{"formula": "CaZnMg2O4", "sg": "Pmm2", "xc": "r2SCAN", "avg. distance from Zn to its 6 NNs [Å]": 2.211}